Simulation summary

We ran r2SCAN meta-GGA on a neutral hafnium-site vacancy in AlHfSr<sub>2</sub>O<sub>6</sub> (Fm-3m, No. 225) (cell size N<sub>atoms</sub> = 40) and found that its mean radial shift ⟨Δr⟩ of the defect's first neighbours (negative if inward) is 0.070 Å and its max. displacement of host atoms is 0.239 Å.

We ran DFT (PBEsol) on a neutral In vacancy in Ca3AuIn3Ge2 (P31m) (27-atom cell, from the pure elements) and found that its defect formation energy is 1.2 eV.